Al3GaInP6Sc (space group P3)
functional: DFT-HSE06
isotropic aggregate V_P: 6.400 km/s
polycrystalline transverse sound velocity: 3.321 km/s
elastic Debye temperature θ_D: 393.5 K

AlTaTiW (space group F-43m)
functional: EAM (force field)
isotropic aggregate V_P: 4.575 km/s
polycrystalline transverse sound velocity: 2.115 km/s
elastic Debye temperature θ_D: 272.0 K

IrPt10Rh (space group I4/mmm)
functional: DFT-PBEsol
isotropic aggregate V_P: 4.442 km/s
polycrystalline transverse sound velocity: 2.051 km/s
elastic Debye temperature θ_D: 280.1 K

YScRhNi (space group F-43m)
functional: SevenNet-l3i5 (machine-learned potential)
isotropic aggregate V_P: 4.592 km/s
polycrystalline transverse sound velocity: 1.818 km/s
elastic Debye temperature θ_D: 232.5 K

AgPdPt3Sr (space group R3m)
functional: DFT-PBEsol
isotropic aggregate V_P: 4.103 km/s
polycrystalline transverse sound velocity: 2.078 km/s
elastic Debye temperature θ_D: 264.5 K

TiOsIrAl (space group F-43m)
functional: PET-OMAD-S (machine-learned potential)
isotropic aggregate V_P: 5.428 km/s
polycrystalline transverse sound velocity: 3.054 km/s
elastic Debye temperature θ_D: 420.8 K

Ge3Si3Sn2 (space group Cm)
functional: DFT-PBEsol
isotropic aggregate V_P: 5.210 km/s
polycrystalline transverse sound velocity: 3.064 km/s
elastic Debye temperature θ_D: 349.6 K

Heusler Co2FeSn (space group Fm-3m)
functional: PET-OMat-S (machine-learned potential)
isotropic aggregate V_P: 4.882 km/s
polycrystalline transverse sound velocity: 2.244 km/s
elastic Debye temperature θ_D: 316.7 K

Al4AsSb3 (space group Amm2)
functional: DFT-PBEsol
isotropic aggregate V_P: 4.876 km/s
polycrystalline transverse sound velocity: 2.735 km/s
elastic Debye temperature θ_D: 300.1 K

CGe3Si6Sn2 (space group Fmm2)
functional: HSE12s
isotropic aggregate V_P: 6.037 km/s
polycrystalline transverse sound velocity: 3.507 km/s
elastic Debye temperature θ_D: 416.4 K

AlGaMn6N2 (space group Fm-3m)
functional: PET-OMat-S (machine-learned potential)
isotropic aggregate V_P: 6.320 km/s
polycrystalline transverse sound velocity: 3.378 km/s
elastic Debye temperature θ_D: 508.6 K

CdMg2S2Se2Zn (space group Amm2)
functional: DFT-PBEsol
isotropic aggregate V_P: 4.571 km/s
polycrystalline transverse sound velocity: 2.188 km/s
elastic Debye temperature θ_D: 254.4 K

BeZn3Cd2S4Se2 (space group P1)
functional: DFT-HSE06
isotropic aggregate V_P: 4.816 km/s
polycrystalline transverse sound velocity: 2.519 km/s
elastic Debye temperature θ_D: 302.0 K

AsIn5P4 (space group Imm2)
functional: DFT-PBEsol
isotropic aggregate V_P: 4.624 km/s
polycrystalline transverse sound velocity: 2.506 km/s
elastic Debye temperature θ_D: 281.3 K

Bi2CdEu2 (space group Cmc21)
functional: DFT-r2SCAN
isotropic aggregate V_P: 2.569 km/s
polycrystalline transverse sound velocity: 1.489 km/s
elastic Debye temperature θ_D: 152.6 K

half-Heusler AsIrTi (space group F-43m)
functional: PET-OMAD-S (machine-learned potential)
isotropic aggregate V_P: 4.617 km/s
polycrystalline transverse sound velocity: 2.182 km/s
elastic Debye temperature θ_D: 284.6 K

Au3V (space group Pm-3m)
functional: SevenNet-l3i5 (machine-learned potential)
isotropic aggregate V_P: 3.231 km/s
polycrystalline transverse sound velocity: 1.425 km/s
elastic Debye temperature θ_D: 184.2 K

Cd3Nb (space group Pm-3m)
functional: PET-OMAD-S (machine-learned potential)
isotropic aggregate V_P: 4.360 km/s
polycrystalline transverse sound velocity: 2.375 km/s
elastic Debye temperature θ_D: 295.9 K

Al3N4Ti (space group Pm-3m)
functional: DFT-r2SCAN
isotropic aggregate V_P: 11.28 km/s
polycrystalline transverse sound velocity: 6.968 km/s
elastic Debye temperature θ_D: 1114 K

Ag2AuCu5 (space group Cmmm)
functional: DFT-PBEsol
isotropic aggregate V_P: 4.375 km/s
polycrystalline transverse sound velocity: 2.034 km/s
elastic Debye temperature θ_D: 286.7 K

InNi5 (space group C2/m)
functional: DFT-PBEsol
isotropic aggregate V_P: 5.447 km/s
polycrystalline transverse sound velocity: 2.701 km/s
elastic Debye temperature θ_D: 396.7 K

AsCsN2 (space group Fd-3m)
functional: DFT-PBEsol
isotropic aggregate V_P: 5.973 km/s
polycrystalline transverse sound velocity: 3.501 km/s
elastic Debye temperature θ_D: 451.7 K

Nb3Ta8Zr (space group C2/m)
functional: DFT-PBEsol
isotropic aggregate V_P: 4.262 km/s
polycrystalline transverse sound velocity: 1.920 km/s
elastic Debye temperature θ_D: 246.2 K

KNaPRb (space group F-43m)
functional: MACE-MPA-0 (machine-learned potential)
isotropic aggregate V_P: 3.203 km/s
polycrystalline transverse sound velocity: 1.198 km/s
elastic Debye temperature θ_D: 133.0 K